DFT results

formula, space group, theory, calculated min. direct gap [eV]
F₆GeK₂, P3̄m1, HSE06, 8.85
cubic Br₃PbRb, Pm3̄m, HSE06, 2.12
Zn3BeTe4, P-43m, HSE06, 2.81
BeBi₂K₄, R3̄m, HSE06, 1.11